crystal, system, functional, remark, adiabatic ionisation energy [eV]
gaseous Ru(allyl)Br, name: (allyl)bromoruthenium, PBE0-D3(BJ)//ωB97X-D3(BJ), not checked against measurements; a ground state's spin is unsure, 7.78